Formula	Case	Functional	Result
Pca2₁ HfO<sub>2</sub> with Mg on 3.12% and W on 3.12% of the cation sites	zero stress, one Hf<sub>30</sub>MgWO<sub>64</sub> special quasirandom structure (SQS)	r2SCAN+rVV10	effective coordination number of Mg 6.3; mean bond length of Mg 2.158 Å; effective coordination number of Hf 6.7; mean bond length of Hf 2.128 Å; effective coordination number of W 6.4; mean bond length of W 1.973 Å
antipolar orthorhombic (Pbca) HfO2 with Mg on 6.25% of the cation sites and compensating vacancies on 3.12% of the O sites	clamped to the polar phase's (001) plane at -2% biaxial strain, in its own lowest orientation, one quasi-random Hf30Mg2O62 cell	r2SCAN+rVV10	effective coordination number of Mg 5.4; mean bond length of Mg 2.103 Å; effective coordination number of Hf 6.6; mean bond length of Hf 2.122 Å; effective coordination number of O 3.4; mean bond length of O 2.121 Å
antipolar Pbca phase of Hf<sub>0.5</sub>Zr<sub>0.5</sub>O<sub>2</sub> with Mg substituted on 6.25% of the cation sites and 3.12% of the O sites vacant for charge compensation	in-plane lattice fixed to the polar phase's (111) plane at -2% biaxial strain, most stable orientation of this phase, one Hf<sub>15</sub>Zr<sub>15</sub>Mg<sub>2</sub>O<sub>62</sub> special quasirandom structure	r2SCAN+rVV10	effective coordination number of Mg 5.7; mean bond length of Mg 2.100 Å; effective coordination number of Hf 6.7; mean bond length of Hf 2.115 Å; effective coordination number of Zr 6.6; mean bond length of Zr 2.129 Å